crystal  system  functional  ionization potential [eV]
wurtzite-stannite Cu2CdSiS4 (010) surface  outermost layer 2 S, subsurface 2 Cu, from the bulk band edges  r²SCAN  5.2